compound	symmetry	system	functional	remark	result
BiPO4 (bismuth(III) phosphate)	Cmcm	at 4 GPa	DFT (PBEsol)	-	ε(0) 26.9
Ga2Al2N3P	Cmm2	-	HSE06 hybrid DFT	-	volume 12.9 A^3/atom
Ba2Cu3Al	Cm	-	HSE06 hybrid DFT	-	near-Fermi-level density of states (DOS, window half-width ≈ 0.2 eV) 0.577 states/eV per atom
PVO4	I4_1/amd	-	r²SCAN+SOC	-	theoretical E_gap 0.00 eV
K2Na2GeO4	C2/m	on the lattice of K2Na2SnO4	DFT (PBEsol)	without LO-TO splitting	highest-frequency Γ mode without LO–TO splitting 492 1/cm
AlBNP	Pmc2_1	+3% biaxial strain in the (100) plane	HSE06 hybrid DFT	-	theoretical E_gap 1.48 eV
hcp elemental silver	P6_3/mmc	+6.75% shear strain between [0001] and [11-20]	SCC-DFTB (tight binding)	-	lowest ω_opt(Γ) (< 0 if imaginary) 36.58 1/cm
TaPdZn2	P4/mmm	-	PET-OMat-S (machine-learned potential)	-	lowest ω_opt(Γ) (< 0 if imaginary) 98.84 1/cm